First-principles data

Calculations on the (010) surface of Mg3PtPd (space group Cmcm) (15.9 Å film) with r²SCAN+SOC (remark: doubtful: it includes the strain energy of another functional's geometry) yield a surface energy σ of 0.6 J/m^2.
Calculations on In2AuPd8(001) surface (space group C2/m) (12.1 Å thick film) with PET-MAD-S 1.6 (machine-learned potential) yield a surface energy σ of 1.5 J/m^2.